DFT results

formula, case, method, remark, mean length of the stretching bonds [Å]
amorphous SiO2 with 4.1 OH per nm², "band of the Si-O stretch of O bonded to Hf and Si (one mode per cell) at the reacting site after the step O-H* + O-Hf(OMe)3* → (O)2Hf(OMe)2* + MeOH (earlier: Hf(OMe)4 monomer binds at O-H and loses OMe as MeOH), 1.5 nm² cell", rev-vdW-DF2, "one small patch, and a learned potential made the glass; the product may have lower forms", 1.604